The (101) surface of ThNiSn (Pnma) was studied in PET-MAD, where its adsorption energy of whole CH4 by a learned potential, which relaxed the structures equals -0.38 eV and its energy of CH4's fragments side by side by a learned potential, which relaxed the structures equals -0.71 eV.
The (101) facet of ZrCuSn (Pnma) was studied in PET-MAD, where its adsorption energy of whole CH4 by a learned potential, which relaxed the structures equals -0.42 eV and its energy of CH4's fragments side by side by a learned potential, which relaxed the structures equals -0.70 eV.
Within PET-MAD, the (11-21) surface of TbNiAl (P-62m) is found to have an adsorption energy of whole CH4 by a learned potential, which relaxed the structures of -0.39 eV and an energy of CH4's fragments side by side by a learned potential, which relaxed the structures of -0.79 eV.
Within PET-MAD, the (11-21) facet of LuPtIn (P-62m) is found to have an adsorption energy of whole CH4 by a learned potential, which relaxed the structures of -0.59 eV and an energy of CH4's fragments side by side by a learned potential, which relaxed the structures of -0.13 eV.